{"formula": "Fm-3m Cu(111) on Fm-3m Mg2Ge(111)", "xc": "r2SCAN+rVV10", "minimum interfacial distance [Å]": 2.55, "interface dipole [eV]": 1.98}
{"formula": "tetragonal MgF₂(100) grown on cubic NaF(100)", "xc": "r2SCAN+rVV10", "ideal work of separation (W_sep) [J/m²]": 0.266, "minimum interfacial distance [Å]": 2.03, "interface dipole [eV]": 1.80}
{"formula": "Ti₅Si₃/Ge(110)", "xc": "r2SCAN with HSE06 band edges", "n-SBH [eV]": 0.628, "p-SBH [eV]": 0.0246}
{"formula": "tetragonal Ga₂AsP(001) [zincblende (100)] grown on cubic Cu₃TaS₄(100), lattice match 3", "xc": "r2SCAN+rVV10", "minimum interfacial distance [Å]": 2.23}
{"formula": "cubic BaO(100)/cubic AlAs(110) heterointerface", "xc": "r2SCAN+rVV10 with HSE06 band edges", "valence band offset of BaO with respect to AlAs [eV]": -1.36, "conduction band offset of BaO with respect to AlAs [eV]": -0.115}
{"formula": "Ca1 P2 Zn2", "sg": "#164", "xc": "HSE", "N_v*K* for holes (HSE06)": 1.2, "smallest principal hole effective mass (HSE06) [mₑ]": 0.36, "HSE06-calculated hole mass m_h along the highest-mass direction [mₑ]": 0.66, "smallest HSE06 direct gap between the top two valence bands near the band edge [eV]": 0.03, "assured p-type complexity factor at the HSE06 level": 1.2, "assured hole DOS mass m_dh calculated with the HSE06 hybrid functional [mₑ]": 0.49}
{"formula": "orthorhombic BaB₂Se₆(001) grown on half-Heusler DyNiSb(110)", "xc": "r2SCAN+rVV10", "ideal work of separation (W_sep) [J/m²]": 1.18, "minimum interfacial distance [Å]": 2.39, "interface dipole [eV]": 0.878}
{"formula": "Er₃Si₅/Si(100), with segregated P", "xc": "r²SCAN", "γ_int [J/m²]": 0.753}
{"formula": "hcp Lu(101̄0) grown on hexagonal WC(112̄0), lattice match 4", "xc": "r2SCAN+rVV10", "ideal work of separation (W_sep) [J/m²]": 3.92, "minimum interfacial distance [Å]": 2.15, "contact potential difference (CPD) [eV]": -1.12}
{"formula": "Ge2 Th1", "sg": "#63", "xc": "r²SCAN", "E_form [eV atom⁻¹]": -0.7}
{"formula": "P63mc GaN(10-10) on R-3m CuInO2(01-12)", "xc": "r2SCAN+rVV10", "ideal work of separation (W_sep) [J/m²]": 1.43, "minimum interfacial distance [Å]": 1.87, "interface dipole [eV]": 0.173}
{"formula": "scheelite CaWO₄", "xc": "r²SCAN", "magnetization M [μ_B/atom]": 0.0}
{"formula": "I4/mmm K2MgH4(001) on Pm-3m BaSnO3(100), fit 3", "xc": "r2SCAN+rVV10", "ideal work of separation (W_sep) [J/m²]": 1.47, "minimum interfacial distance [Å]": 1.83, "interface dipole [eV]": -3.17}
{"formula": "tetragonal CdZnTe₂(112) [zincblende (110)] grown on monoclinic Cu₂SiS₃(010), lattice match 2", "xc": "r2SCAN+rVV10", "ideal work of separation (W_sep) [J/m²]": 0.256, "minimum interfacial distance [Å]": 2.40, "interface dipole [eV]": -0.350}
{"formula": "trigonal Se(101̄0)/rhombohedral B(101̄1) heterointerface", "xc": "r2SCAN+rVV10 with HSE06 band edges", "valence band offset of Se with respect to B [eV]": -0.0228, "conduction band offset of Se with respect to B [eV]": -0.501}
{"formula": "tetragonal CuAlSe₂(101) contacted by cubic NiMnSb(110)", "xc": "r2SCAN+rVV10 with HSE06 band edges", "remark": "this method failed a lab check: a barrier's change between two metals on one substrate", "n-SBH [eV]": 1.20, "p-SBH [eV]": 1.11}